DFT results

RbBiHf2O6 in P4mm / HSEsol / total magnetic moment per atom: 0.0 μB per atom
chalcopyrite-type CuPN2 / r2SCAN+rVV10 / bulk modulus: 228 GPa